Computed values

## AlMgPt2(1 0 0) (I4/mmm, no. 139), 10.2 Å film
vdW-DF-cx results
E_vac − EF: 4.28 eV

## Hf3Pt2Sc(0 1 0) (Pmc2_1, no. 26), 8.1 Å film
r²SCAN results
E_vac − EF: 3.62 eV

## AgBa2Sr(0 1 0) (Pnma, no. 62), 11.1 Å film
r2SCAN+SOC results
E_vac − EF: 2.33 eV

## Pd2Ta(1 0 0) (Immm, no. 71), 5.7 Å film
r²SCAN results
E_vac − EF: 4.37 eV